DFT results

r2SCAN+rVV10 gives the 6-cation-layer unsupported (101) slab of anatase TiO2 (space group I41/amd) (2×1 cell, bare faces, 1 tantalum in place of titanium and 1 nitrogen in place of oxygen per 39 Å² cell, dopants in the middle layers) (remark: not checked against measurements) a closest Ta···N contact distance of 1.97 Å and a mean per-bond change in bond vector at large distances from the dopants of 0.01 Å.